{"compound": "aqueous In-O scission with HF2⁻ as the etching species (InCl2(H2O)-OIn(OH)2(H2O) cluster for In2O3)", "system": "3 additional explicit water molecules, 1 M etchant, pathway in which the metal first binds the incoming group", "method": "PBE0-D3(BJ)/SMD//B3LYP-D4", "remark": "this method missed its lab check; the metal has fewer neighbors than in many solids, so may react far more easily than its film; the metal may hold too few waters; ωB97M-V's barriers on metals are below measured ones; forms with a further bridge, which can be much lower, were left out", "overall free-energy barrier ΔG‡ (25 °C, largest climb from the reactants or any earlier minimum) [kJ/mol]": 43.9, "common logarithm of the transition-state theory (TST) rate per bond per second in 1 molar etchant at 25 °C": 5.1}
{"compound": "the aqueous oxidation of the Si-H bond of SiH2(SiH3)-H (a cluster model of silicon) by peracetic acid with HF", "system": "3 further explicit waters, etchant at 1 mol/L, its parts already together, one-step oxidation", "method": "ωB97M-V/SMD//B3LYP-D4", "remark": "this method missed its lab check", "overall free-energy barrier ΔG‡ (25 °C, largest climb from the reactants or any earlier minimum) [kJ/mol]": 139.4, "log10 of the pseudo-first-order Eyring rate constant per bond in s⁻¹ at 25 °C and 1 mol/L preassociated etchant": -11.6}
{"compound": "Si-O bond cleavage in the Si(OH)3-OC(O)CH3 cluster model of deposited SiO2 by the OH⁻ anion in aqueous solution", "system": "3 additional explicit H₂O, etchant at 1 mol L⁻¹, associative reaction path", "method": "ωB97M-V/SMD//B3LYP-D4", "remark": "this method missed its lab check", "overall free-energy barrier ΔG‡ (25 °C, largest climb from the reactants or any earlier minimum) [kJ/mol]": 51.0, "common logarithm of the transition-state theory (TST) rate per bond per second in 1 molar etchant at 25 °C": 3.9, "log10 k_Eyring (second order, per bond, k in L mol⁻¹ s⁻¹, dilute limit, 25 °C)": 7.5}
{"compound": "cleavage of the Si–O bond in Si(CH3)(OH)2-OSiH3, a molecular model of low-k organosilicate glass, by the F⁻ ion in water", "system": "2 additional explicit H₂O, etchant at 1 mol L⁻¹, associative reaction path", "method": "DLPNO-CCSD(T)/CBS//B3LYP-D4 plus ωB97M-V/SMD solvation", "remark": "this method missed its lab check", "overall free-energy barrier ΔG‡ (25 °C, largest climb from the reactants or any earlier minimum) [kJ/mol]": 48.5, "common logarithm of the transition-state theory (TST) rate per bond per second in 1 molar etchant at 25 °C": 4.3}
{"compound": "aqueous cleavage of the In-O bond of In(OH)2(H2O)-OZn(OH)(H2O)2 (a cluster model of an oxide of In, Ga, Zn or Sn, such as IGZO or ITO) by F⁻", "system": "3 additional explicit water molecules, 1 M etchant, pathway in which the metal first binds the incoming group", "method": "r2SCAN-D4/SMD//B3LYP-D4", "remark": "this method missed its lab check; the metal has fewer neighbors than in many solids, so may react far more easily than its film; the metal may hold too few waters; ωB97M-V's barriers on metals are below measured ones; forms with a further bridge, which can be much lower, were left out", "overall free-energy barrier ΔG‡ (25 °C, largest climb from the reactants or any earlier minimum) [kJ/mol]": 32.3, "common logarithm of the transition-state theory (TST) rate per bond per second in 1 molar etchant at 25 °C": 7.1}
{"compound": "the aqueous cleavage of the Ge-N bond of GeF3-NH2 (a cluster model of the oxidised surface of a nitride of Ge) by HF2⁻", "system": "3 further explicit waters, etchant at 1 mol/L, a second alternative to the lowest path found, associative path", "method": "ωB97M-V/SMD//B3LYP-D4", "remark": "this method missed its lab check; rough, as a constrained structure stands in for a saddle", "overall free-energy barrier ΔG‡ (25 °C, largest climb from the reactants or any earlier minimum) [kJ/mol]": 87.6}
{"compound": "aqueous Si-O scission with HF2⁻ as the etching species (SiH(GeH3)2-OH cluster for SiGe)", "system": "3 additional explicit H₂O, etchant at 1 mol L⁻¹, associative reaction path", "method": "ωB97M-V/SMD//B3LYP-D4", "remark": "this method missed its lab check", "overall free-energy barrier ΔG‡ (25 °C, largest climb from the reactants or any earlier minimum) [kJ/mol]": 52.2, "common logarithm of the transition-state theory (TST) rate per bond per second in 1 molar etchant at 25 °C": 3.7, "log10 k_Eyring (second order, per bond, k in L mol⁻¹ s⁻¹, dilute limit, 25 °C)": 3.7}
{"compound": "the aqueous oxidation of the Si-As bond of SiF3-AsH2 (a cluster model of arsenic-doped silicon) by peracetic acid", "system": "3 further explicit waters, etchant at 1 mol/L, an alternative to the lowest path found, multistep oxidation", "method": "r2SCAN-D4/SMD//B3LYP-D4", "remark": "this method missed its lab check; rough, as a constrained structure stands in for a saddle", "overall free-energy barrier ΔG‡ (25 °C, largest climb from the reactants or any earlier minimum) [kJ/mol]": 37.2}
{"compound": "water-phase oxidation of Si-Si in the silicon model cluster SiH(SiH3)(OH)-SiH3 by H2O2 with the F⁻ anion", "system": "microsolvated by 3 additional waters, 1 M etchant with its components preassociated, oxidation via a stepwise route", "method": "ωB97M-V/C-PCM//B3LYP-D4", "remark": "this method missed its lab check", "overall free-energy barrier ΔG‡ (25 °C, largest climb from the reactants or any earlier minimum) [kJ/mol]": 66.5, "log10 of the pseudo-first-order Eyring rate constant per bond in s⁻¹ at 25 °C and 1 mol/L preassociated etchant": 1.1}
{"compound": "oxidation of the silicon model compound Si(SiH3)3–H at the Si–H bond with HO2⁻ in water", "system": "4 extra explicit H2O, [etchant] = 1 M, one-step oxidation, not the lowest path found", "method": "ωB97M-V/SMD//B3LYP-D4", "remark": "this method missed its lab check; probably too high, as this functional overestimates saddles with a long O-O bond", "overall free-energy barrier ΔG‡ (25 °C, largest climb from the reactants or any earlier minimum) [kJ/mol]": 99.2}
{"compound": "aqueous cleavage of the Si-O bond of Si(OH)3-OSO2OH (a cluster model of SiO2 in sulfuric acid) by H2PO4⁻", "system": "3 additional explicit H₂O, etchant at 1 mol L⁻¹, associative reaction path", "method": "LC-ωPBE-D3(BJ)/SMD//B3LYP-D4", "remark": "this method missed its lab check", "overall free-energy barrier ΔG‡ (25 °C, largest climb from the reactants or any earlier minimum) [kJ/mol]": 28.1, "common logarithm of the transition-state theory (TST) rate per bond per second in 1 molar etchant at 25 °C": 7.9}
{"compound": "the aqueous oxidation of the Si-Ge bond of SiH2(GeH3)-GeH3 (a cluster model of SiGe) by H2O2", "system": "6 further explicit waters, etchant at 1 mol/L, multistep oxidation", "method": "ωB97M-V/SMD//B3LYP-D4", "remark": "this method missed its lab check; ωB97M-V's barriers for Ge and SiGe are far above those from measured etch rates", "overall free-energy barrier ΔG‡ (25 °C, largest climb from the reactants or any earlier minimum) [kJ/mol]": 124.8, "common logarithm of the transition-state theory (TST) rate per bond per second in 1 molar etchant at 25 °C": -9.1, "log10 k_Eyring (second order, per bond, k in L mol⁻¹ s⁻¹, dilute limit, 25 °C)": -9.1}